Simulation summary

* scission of surface-bound CHCHCCO into surface-bound CHCHC and CO on Ir(100): r2SCAN+rVV10//rev-vdW-DF2 (remark: not checked against measurements) ΔEr (each adsorbed species calculated separately) -0.75 eV
* the reaction Al(iPr-amd)(CH3)* → Al(CH3)* + iPr-amd* on Al-terminated Ni2Al3(10-11), iPr-amd: N,N'-diisopropylacetamidinate: RPBE//rev-vdW-DF2 (remark: this method puts whole depositions too far uphill) ΔEr (each adsorbed species calculated separately) -0.73 eV
* cleavage of CH3CHCH* into CH3CCH* + H* on a D0₂₃ ZrAl3(110) slab terminated by Al: rev-vdW-DF2 (remark: not checked against measurements) ΔEr (each adsorbed species calculated separately) -0.08 eV
* *HCHO → *HCO + *H over Rh(100): r2SCAN+rVV10//rev-vdW-DF2 (remark: not checked against measurements) ΔEr (each adsorbed species calculated separately) -0.64 eV
* elementary step Si(CH3)2* → SiCH3* + CH3* over Al/Cu-terminated η2-CuAl(001) with lattice axes ordered b < c < a: r2SCAN+rVV10//rev-vdW-DF2 (remark: not checked against measurements) ΔEr (each adsorbed species calculated separately) -0.39 eV